r²SCAN+rVV10 gives Bi4Sc2Ba3 in C2/m a lattice vibrational free energy at 50 K of 16 meV/atom, a lattice vibrational free energy at 100 K of 6 meV/atom, a lattice vibrational free energy at 200 K of -27 meV/atom, a lattice vibrational free energy at 298 K of -73 meV/atom, a lattice vibrational free energy at 600 K of -256 meV/atom and a lattice vibrational free energy at 1000 K of -560 meV/atom.
r²SCAN gives TeSO4 in Cc (remark: signs depend on the cell's orientation) an electronic part of the linear electro-optic coefficient r11 of -1.32 pm/V, an electronic part of the linear electro-optic coefficient r53 of -0.93 pm/V, an electronic part of the linear electro-optic coefficient r51 of -0.74 pm/V, an electronic part of the linear electro-optic coefficient r13 of -0.77 pm/V, an electronic part of the linear electro-optic coefficient r31 of -0.83 pm/V and an electronic part of the linear electro-optic coefficient r21 of 0.07 pm/V.
r²SCAN gives chalcopyrite SnBeAs2 a root-mean-square displacement of beryllium along the c axis at 298 K of 0.097 Å, an rms thermal displacement of Be atoms normal to the c axis at 298 K of 0.098 Å, a root-mean-square displacement of tin along the c axis at 298 K of 0.088 Å, an rms thermal displacement of Sn atoms normal to the c axis at 298 K of 0.087 Å, a root-mean-square displacement of arsenic along the c axis at 298 K of 0.085 Å and an rms thermal displacement of As atoms normal to the c axis at 298 K of 0.085 Å.
r²SCAN+U gives V3O7 in C2/c a single-axis rms displacement u_rms (V, 0 K) of 0.038 Å and a single-axis rms displacement u_rms (O, 0 K) of 0.061 Å.
r²SCAN gives ScCuNa2F7 in Pnma a single-axis rms displacement u_rms (Na, 298 K) of 0.130 Å, a single-axis rms displacement u_rms (Cu, 298 K) of 0.088 Å, a single-axis rms displacement u_rms (Sc, 298 K) of 0.085 Å and a single-axis rms displacement u_rms (F, 298 K) of 0.121 Å.
r²SCAN+rVV10 gives AuCu2F8 in P-1 (temp. 300 K) a 50% thermal conductivity accumulation frequency at 100 nm grain size of 51 1/cm and a 90% thermal conductivity accumulation frequency at 100 nm grain size of 168 1/cm.
r²SCAN gives TiScSbO6 in P-31c a root-mean-square displacement of oxygen along the c axis at 298 K of 0.074 Å and an rms thermal displacement of O atoms normal to the c axis at 298 K of 0.071 Å.
r²SCAN+U and HSE06 gives VMnMgF6 in P4_2nm (remark: signs depend on the cell's orientation) a piezoelectric tensor component e15 of 0.02 C/m2, a piezoelectric tensor component e31 of 0.04 C/m2 and a piezoelectric tensor component e33 of -0.08 C/m2.
r²SCAN+U gives NiRhTeO6 in P42nm (at 600 K) a 50% thermal conductivity accumulation frequency at 100 nm grain size of 115 1/cm and a 90% thermal conductivity accumulation frequency at 100 nm grain size of 228 1/cm.
r²SCAN + spin-orbit coupling gives orthorhombic Ca2Si in Pnma (remark: The undoped crystal's own electrons and holes change the coefficient by 10 μV/K or more up to 10¹⁸ per cm³ at 600 K and up to 10¹⁹ at 900 K, and the second set's often at heavier doping and lower temperature too. Those values, of which some even have their sign reversed, hang on the gap, and on giving electrons and holes the same relaxation time. r2SCAN usually makes a gap too narrow. HSE06 gives these bands a gap of 0.71 eV) a ni(300 K) of 3.5e+14 cm^-3, a ni(600 K) of 2.1e+17 cm^-3 and a ni(900 K) of 2.9e+18 cm^-3.
r²SCAN predicts that CrGaPdO6 in P4_2nm (temp. 300 K) has an ω at 50% κph accumulation of 87 1/cm and an ω at 90% κph accumulation of 201 1/cm.
HSE06 + spin-orbit coupling predicts that electrons in LaTe2 in Pma2 has a peak τ-scaled power factor σS²/τ at 300 K of 11 ×10¹⁰ W/(m K² s), a peak τ-scaled power factor σS²/τ at 600 K of 28 ×10¹⁰ W/(m K² s) and a peak τ-scaled power factor σS²/τ at 900 K of 41 ×10¹⁰ W/(m K² s).